DFT results

- Mo [No. 229], randomly distributed Ru_Mo substitutional defects, defect-to-lattice-site ratio 3.0:100, frozen ions, orientationally averaged: LDA + Kubo-Greenwood on PBEsol geometries ρ0 7.4 μΩ cm, residual electrical resistivity normalized by defect concentration 2.5 μΩ cm per % of sites